First-principles data

* Mg3Au2Zn [#123]: r²SCAN mean Bader atomic volume of magnesium 5.9 Å³, mean Bader atomic volume of gold 30.3 Å³, mean Bader atomic volume of zinc 26.5 Å³
* Rb5PdO2I [#123]: r2SCAN+rVV10 shifted to the HSE06 gap calculated absorption onset energy minus bandgap 0.24 eV, photon energy hν at the 10 per micron onset of direct absorption 2.65 eV, optical absorption coefficient for vertical transitions at a wavelength of 589 nm 0.30 per μm, theoretical maximum power conversion efficiency of a 0.5 μm thick solar cell from direct absorption 16.7 %